Simulation summary

r2SCAN+rVV10 gives a gain peak (mostly the Ge-H stretch of GeH bonded to Ge and two Si) in the infrared difference spectrum (after less before, reacting groups only, field normal to the surface, 20 cm-1 line width) of the step SiH2Cl2(g) → SiHCl2* + H* (at two bonded surface atoms (bare Ge and bare Ge)) on otherwise hydrogen-covered silicon (110) face (cell area 1.3 nm²) (remark: the product may have lower forms) a harmonic wavenumber of 2072 cm-1. B2GP-PLYP-D3(BJ)//ωB97X-D3(BJ) gives gaseous MoCp(CO)⁺ (triplet, cation of: carbonyl(cyclopentadienyl)molybdenum) an electronic energy of the quintet relative to the triplet of 0.48 eV. LAK on r2SCAN geometries gives an O atom (bonded to 2 In and 1 Ga; 3.05 Å from the defect) at an O vacancy holding one H (charge -1; as H on metal; the missing O was bonded to 2 In and 1 Ga; nearest metals In at 1.8 Å, In at 2.2 Å, Ga at 2.9 Å, Ga at 3.2 Å and Ga at 3.2 Å) in amorphous ternary oxide containing indium and gallium in a mole ratio of 2 to 1 (remark: such values missed their lab check; a learned potential made the glass; it may ionize in a larger cell; metals trap two of the electrons, and in HSE06 such forms are almost never as stable as charge +1) a quadrupole coupling C_Q of ¹⁷O of 3.94 MHz. harmonic transition-state theory on optB88-vdW//rev-vdW-DF2 gives the CCH$_2$CH$_2$CH(O)CHC + O → CCHCH$_2$CH(O)CHC + OH reaction with all species adsorbed on W(110) (remark: the same calculation in rev-vdW-DF2 missed its lab check on barriers) a log10 of the forward rate constant in s⁻¹ (200 °C, per site at unit coverages) of -2.0, a log10 of the forward rate constant in s⁻¹ (300 °C, per site at unit coverages) of 0.7, a log10 of the forward rate constant in s⁻¹ (400 °C, per site at unit coverages) of 2.5 and a log10 of the backward rate constant in s⁻¹ (300 °C, per site at unit coverages) of 9.3. scalar-relativistic PBE0 predicts that a pair of neutral Ga and Rb atoms in vacuum (lowest electronic state found, head-on collision, vs. center-of-mass energy) (remark: not checked against measurements) has a distance of closest approach (at 1 eV) of 2.330 Å, a distance of closest approach (at 3 eV) of 2.058 Å, a distance of closest approach (at 10 eV) of 1.704 Å, a distance of closest approach (at 30 eV) of 1.390 Å, a distance of closest approach (at 100 eV) of 1.074 Å and a distance of closest approach (at 300 eV) of 0.823 Å. rev-vdW-DF2 with HSE06 band edges gives an Au$_\text{i}$ center in ferroelectric orthorhombic hafnium oxide (each chemical potential set to the energy per atom of the pure element) (remark: a lower state may be missing; not checked against measurements) a formation energy with Fermi level in mid gap of 7.33 eV and a most stable charge with Fermi level in mid gap of 1 e. rev-vdW-DF2 predicts that surface reaction Rh(CH$_3$C(O)CHC(CH$_2$)O)(C$_2$H$_4$)$_2$* = Rh(C$_2$H$_4$)$_2$* + CH$_3$C(O)CHC(CH$_2$)O* at Rh(111) has a Rh-O distance in the transition state (breaking bond) of 2.47 Å, a magnitude of the transition state's imaginary frequency (rigid slab) of 25 cm-1, a net Bader charge on the adsorbate in the transition state of -0.50 e and a zero-point correction to the forward barrier of -0.03 eV. ωB97M-V//ωB97X-D3(BJ) predicts that gaseous Al(SiMe3)Cl (name: chloro(trimethylsilyl)aluminium) (remark: not checked against measurements; unsure, as CCSD(T) disagrees) has an adiabatic ionization energy (the cation is rearranged) of 5.63 eV. scalar-relativistic r2SCAN gives a pair of neutral Br and Kr atoms in vacuum (lowest-lying state found, measured from the free-atom dissociation limit) (remark: not checked against measurements) an interaction energy (0.3 Å apart) of 8097.2 eV, an interaction energy (0.35 Å apart) of 5472.2 eV, an interaction energy (0.4 Å apart) of 3807.0 eV, an interaction energy (0.45 Å apart) of 2719.8 eV, an interaction energy (0.5 Å apart) of 2013.9 eV and an interaction energy (0.6 Å apart) of 1122.6 eV. ωB97M-V/C-PCM//B3LYP-D4 predicts that aqueous-phase scission of the silicon–germanium bond in SiH(SiH$_3$)$_2$-GeH$_3$ (a molecular model for SiGe) by the F⁻ ion (explicit solvation by 3 further H2O, 1 mol dm⁻³ etchant, by an associative mechanism) (remark: this method missed its lab check; ωB97M-V's barriers for Ge and SiGe are far above those from measured etch rates) has a Gibbs energy barrier at 25 °C (largest rise from the reactants or any minimum reached first) of 87.0 kJ/mol and a log10 of the Eyring rate per bond in s⁻¹ (25 °C, 1 mol/L of etchant) of -2.4. PBE0-D3(BJ)//ωB97X-D3(BJ) gives the vapor-phase ligand metathesis of TiF$_4$ with AlH$_3$ giving TiHF$_3$ and AlH$_2$F (remark: not checked against measurements) a transition-state enthalpy at 298 K (relative to the separated reactants, singlet path, step 2 of 2) of -65.5 kJ/mol. r2SCAN+rVV10 predicts that single Ti atom on freestanding pristine monolayer 1T-HfS$_2$ (transition-state structure for through-plane migration across the sheet) has a distance from the sheet's mid-plane of 0.53 Å, a Bader charge of Ti of 1.36 e, a Hirshfeld moment of Ti of 0.14 μB, a net spin moment of 0 μB, a shortest Ti-S distance of 2.35 Å and a shortest Ti-Hf distance of 2.66 Å. RPBE gives interstitial N in Ta [Im-3m] (in the lowest form on its migration path) (remark: the same calculation in PBEsol missed its lab check) a lowest principal value of the elastic dipole (positive if it expands the crystal) of 4.8 eV, a middle principal value of the elastic dipole (positive if it expands the crystal) of 4.8 eV and a highest principal value of the elastic dipole (positive if it expands the crystal) of 12.8 eV. rev-vdW-DF2 predicts that the band of the antisymmetric Hf-Cl stretch of Cl bonded to Hf (mixed with the torsion of OH bonded to Si; one mode per cell) at the reacting site after the step O-H* + HfCl4 → O-HfCl3* + HCl on OH-terminated amorphous SiO$_2$ (4.1 OH nm⁻²) (cell area 1.5 nm²) (remark: one small patch, and a learned potential made the glass; the product may have lower forms) has a mean length of the stretching bonds of 2.395 Å. harmonic transition-state theory on RPBE//rev-vdW-DF2 gives the surface reaction AlH(CH$_3$)$_2$F* + RhF$_5$* ⟶ Rh(CH$_3$)F$_5$* + AlH(CH$_3$)F* on the Al/Rh-terminated RhAl(110) slab (remark: a pose with a barely broken bond is lower; only an estimate, as no saddle converged) a log10 of the forward rate constant in s⁻¹ (200 °C, per site at unit coverages) of -5.0, a log10 of the forward rate constant in s⁻¹ (300 °C, per site at unit coverages) of -2.1 and a log10 of the forward rate constant in s⁻¹ (400 °C, per site at unit coverages) of -0.1. HSE06 on r2SCAN+rVV10 geometries gives Hf$_{0.5}$Zr$_{0.5}$O$_2$ + 6.25 at.% La (cation basis), orthorhombic Pbca, antipolar, with 1.56% of O sites empty to balance the dopant charge (Hf$_{15}$Zr$_{15}$La$_2$O$_{63}$ SQS supercell, one configuration, matched to the polar phase's (001) plane at -1% biaxial strain, own lowest-energy orientation) (remark: not checked against measurements) an energy relative to the polar Pca21 film of -10.1 meV per formula unit. r2SCAN+rVV10 gives V adatom on free-standing monovacancy graphene (one C atom missing) (remark: not checked against measurements; leaving the opening costs more) a barrier to pass through the sheet from where it lands of 3.16 eV. r2SCAN+rVV10 with PBEsol's Born charges and ε∞ predicts that the perovskite compound KNbO$_3$ ((001) film at -1% biaxial strain, space group Cm, pseudocubic axes a ≤ b, single domain at 0 K and fixed strain) (remark: this method missed its lab check; functionals give different space groups; the cell is polar, so this may be a frozen ferroelectric's response) has a lowest principal static permittivity of 19.2, a middle principal static permittivity of 98.5 and a highest principal static permittivity of 147. scalar-relativistic r2SCAN gives a pair of neutral B and La atoms in vacuum (energetically lowest electronic state obtained) an energy of the next electron configuration found above the lowest (1.6 Å apart) of 0.69 eV, an energy of the next electron configuration found above the lowest (1.8 Å apart) of 0.27 eV and an energy of the next electron configuration found above the lowest (2 Å apart) of 0.07 eV. r2SCAN-D4/SMD//B3LYP-D4 gives the breaking of the silicon-silicon bond in Si(SiH$_3$)(OH)$_2$-SiH$_3$ (a molecular model of silicon) by the HF$_2$⁻ ion in water (explicit solvation by 3 further H2O, 1 mol dm⁻³ etchant, by an associative mechanism) (remark: this method missed its lab check; the change with temperature is unreliable) a log10 of the Eyring rate per bond in s⁻¹ (80 °C, 1 mol/L of etchant) of 4.8. r2SCAN-D4//ωB97X-D3(BJ) predicts that the RuCl(OH) + Cl⁺ + 2e⁻ channel in the electron ionization of gas-phase RuCl₂(OH) (remark: not checked against measurements; a ground state's spin is unsure) has a thermochemical threshold energy at 0 K of 16.05 eV. RPBE + defect scattering theory gives Ge on Si's site in Mo3Si [Pm-3n] (remark: not checked against measurements) a residual resistivity in the dilute limit of 0.160 μΩ cm per at.%. PBEsol ΔSCF on r2SCAN+rVV10 geometries gives a C atom (bonded to 2 H, O and C) of intact adsorbed EtOH on amorphous Al$_2$O$_3$ surface at a coverage of 7.2 OH per nm² (surface coverage 0.90 nm⁻²) (remark: not checked against measurements; one small patch, and a learned potential made the glass; the surface is metastable, as it has a lower form) a core-level C 1s binding-energy shift (relative to C bonded to 2 H, O and C in gaseous EtOH) of 0.19 eV. DD-PBE0 on HSE06 geometries gives a V$_\text{O}$ center in m-zirconia (charge +1, spin 1/2, on the O site with 3 Zr at a mean 2.09 Å, about C1 symmetry, nucleus: O with 4 Zr at 2.13 to 2.31 Å, 6.09 Å from the atom with the most spin) an isotropic ¹⁷O hyperfine coupling a of -12.7 MHz, an axial ¹⁷O hyperfine coupling b (A∥ = a + 2b) of -1.37 MHz, a quadrupole coupling eQVzz/h of ¹⁷O of -0.97 MHz and a net spin on the atom (in its Voronoi cell) of 0.010 electrons.